BaK2S2 (P-3m1) by DFT-LDA -> effective mass of electrons 0.31 m_0
tetragonal MnPtNi6 (P4/mmm) by GGA-PBEsol -> V/N 11.2 Å³/atom
rock-salt PbSe (Fm-3m) by DFT-LDA (remark: without LO-TO splitting) -> maximum zone-center phonon frequency (no LO-TO splitting) 65 cm^-1; vs observed: zone-centre TO phonon = 5.4 meV (far-infrared reflection)
tetragonal Ta4NbC5 (I4/mmm) by PET-OMAD-S (machine-learned potential) -> formation energy -0.68 eV atom⁻¹
Ca2TiFeO6 (P4/mmm) by r²SCAN+rVV10 -> net magnetization 0.27 μB/atom
monoclinic In5GaAs6 (Pm) by GGA-PBE -> formation energy -0.25 eV atom⁻¹
monoclinic Pb3Se2Te (C2/m), +1% biaxial strain in the (001) plane by DFT-LDA (remark: doubtful: the gap is so narrow that the bands may be crossed or inverted) -> calculated energy band gap 0.11 eV
orthorhombic Ta10Ge3Si3 (Fmm2), +2.4% uniaxial strain along [100] by GGA-PBE -> distance from germanium to the furthest atom in its first coordination sphere 2.719 Å, strain averaged over the two transverse directions -0.649 %